(100) VIr8 surface (space group I4/mmm, No. 139), slab thickness = 8.1 Å by r2SCAN -> density of states within about 0.2 eV of the Fermi level 0.967 states/eV per atom